[MACE-MPA-0 (machine-learned potential)] HfTiSiGeO8 in I-4m2: bulk modulus B_0 = 207 GPa